Calculated properties

GaP, tungsten replacing gallium (W(Ga)), spin magnetic moments of 2 and 1 μB in charge states +1 and 0, respectively | DFT-HSE06 | trap level Et − Ev (+/0) 1.06 eV | trap depth Ec − Et (+/0) 1.20 eV